Simulation summary

- interstitial H near the interface of SiO2 on 4H-SiC(11-20), 1.5 Å into the 4H-SiC from interface 1, bonded to 1 C + 1 Si at charge +1, bonded to 2 Si at charge -1: HSE (remark: one site in one model; a metastable level; this method missed its lab check; includes rebonding) E_opt(-1 → 0) above EV of 4H-SiC 0.41 eV, relaxation energy after the vertical transition from charge -1 to 0 1.40 eV, ΔQ (0/-1) 6.9 amu^½ Å